First-principles data

According to harmonic transition-state theory on optB88-vdW//rev-vdW-DF2, the reaction Ti(N(CH3)2)2(Cp)* → Ti(N(CH3)2)2* + (Cp)* on Si/Ti-terminated C54-TiSi2(131) (axes a < b < c) (remark: the same calculation in rev-vdW-DF2 missed its lab check on barriers) has a log₁₀ of the forward rate constant kf (s⁻¹) at 200 °C of -6.5, a log₁₀ of the forward rate constant kf (s⁻¹) at 300 °C of -3.0, a log₁₀ of the forward rate constant kf (s⁻¹) at 400 °C of -0.5 and a log10 of the reverse rate constant in s⁻¹ at 300 °C, per site at unit coverages of -11.0.
According to harmonic transition-state theory on RPBE//rev-vdW-DF2, CNH* dissociation to CN* + H* on the RuAl(110) surface exposing both Al and Ru has a log₁₀ of the forward rate constant kf (s⁻¹) at 200 °C of 7.9, a log₁₀ of the forward rate constant kf (s⁻¹) at 300 °C of 8.7, a log₁₀ of the forward rate constant kf (s⁻¹) at 400 °C of 9.3 and a log10 of the reverse rate constant in s⁻¹ at 300 °C, per site at unit coverages of 8.1.
At the harmonic transition-state theory on optB88-vdW//rev-vdW-DF2 level, the reaction Al(N(CH3)2)3Cl* → Al(N(CH3)2)2Cl* + N(CH3)2* on Al/Cu-terminated η2-CuAl(001) (axes b < c < a) (remark: the same calculation in rev-vdW-DF2 missed its lab check on barriers; DFT didn't follow the whole path) shows a log₁₀ of the forward rate constant kf (s⁻¹) at 200 °C of 5.0, a log₁₀ of the forward rate constant kf (s⁻¹) at 300 °C of 6.5, a log₁₀ of the forward rate constant kf (s⁻¹) at 400 °C of 7.5 and a log10 of the reverse rate constant in s⁻¹ at 300 °C, per site at unit coverages of 2.7.
According to harmonic transition-state theory on optB88-vdW//rev-vdW-DF2, the reaction Si3H8* → SiH3SiH2SiH2* + H* on Ni/Si-terminated NiSi(111) precovered with 1.9 (Cp) per nm² (1.54 nm² cell) (remark: the same calculation in rev-vdW-DF2 missed its lab check on clean surfaces' barriers; getting through the layer probably has a higher barrier) has a log₁₀ of the forward rate constant kf (s⁻¹) at 200 °C of 9.1, a log₁₀ of the forward rate constant kf (s⁻¹) at 300 °C of 9.5, a log₁₀ of the forward rate constant kf (s⁻¹) at 400 °C of 9.8, a log10 of the reverse rate constant in s⁻¹ at 300 °C, per site at unit coverages of -0.9 and a log₁₀ of the reaction probability per gas-surface collision at 300 °C, without blocking by the layer of -0.7.